Computed values

Formula; Space group; Case; Functional; Remark; Result
SnBr3I → SnBr3 + I (gas phase); -; -; r2SCAN-D4//ωB97X-D3(BJ); not checked against measurements; bond dissociation energy at 0 K 2.25 eV
TiSi2; #70; V_Ti defect, axes labelled so that c > b > a; PBEsol + defect scattering theory; not checked against measurements; orientationally averaged specific residual resistivity (dilute limit) 34.2 μΩ cm per at.%
alpha-quartz SiO2; -; Ga_Si defect, charge +1, spin 1, about C1 symmetry, nucleus: Si with 4 O at 1.58 to 1.69 Å, 1.69 Å from the atom with the most spin, the higher in isotropic coupling's size of 2 such; hybrid DFT (HSE06); "HSE06, which gave the structure, may spread the hole too far; the isotropic part lacks core polarization"; "²⁹Si a_iso 16.8 MHz; anisotropic HF interaction constant b for ²⁹Si (defined by A∥ = a + 2b) -0.43 MHz"
Cr on Hf's site in free-standing monolayer 1T-HfSe2; -; -; hybrid DFT (HSE06); "depends on the cell's size; a hybrid suits the metal reservoir poorly; not checked against measurements"; formation energy when neutral (from bcc Cr and hcp Hf) 3.00 eV
isolated neutral Mg–Te atom pair; -; lowest unrestricted SCF solution located; scalar-relativistic r2SCAN; -; "net number of unpaired spins at a separation of 2.2 Å 0.00; net number of unpaired spins at a separation of 2.4 Å 0.00"
shorted metal-ferroelectric-metal structure of Pca2_1 Hf0.5Zr0.5O2(001) with Mo(110) as top and bottom electrodes; -; 8 cation planes thick, ordered alloy, bcc Mo strained to fit the film, abrupt single-domain model, polarization counted from cubic fluorite, with W in place of all the outermost cations and 1 O added for each outermost cation at its top interface, polarized away from the top interface, planes counted from the interface that the polarization points away from; r2SCAN+rVV10; "not checked against measurements; the film became distorted at an interface"; "out-of-plane polar cation–anion displacement in cation layer 1 -0.21 Å; out-of-plane polar cation–anion displacement in cation layer 2 0.23 Å; out-of-plane polar cation–anion displacement in cation layer 3 0.23 Å; out-of-plane polar cation–anion displacement in cation layer 4 0.25 Å; out-of-plane polar cation–anion displacement in cation layer 5 0.25 Å; out-of-plane polar cation–anion displacement in cation layer 6 0.26 Å"
hexagonal GaN; -; W_i diffusion, path: the lowest for long-range travel within one plane, charge +2; DFT (r2SCAN); "a rival form or path lies close; the supercell may bias an open shell's anisotropy; not checked against measurements"; "biaxial strain sensitivity of the activation energy for migration, (001) plane, tension positive -148 meV/%; min. dE_m/dε over orientations (uniaxial stress ∥ [100], tensile ε > 0) -78 meV/%; maximum strain derivative of the migration barrier over orientations, uniaxial stress along [100] (tensile strain positive) -34 meV/%"
gas-phase ion-pair formation e⁻ + AlH2(OEt) → AlH(OEt)⁺ + H⁻ + e⁻; -; -; CCSD(T)//ωB97X-D3(BJ); not checked against measurements; 0 K thermochemical threshold energy 9.60 eV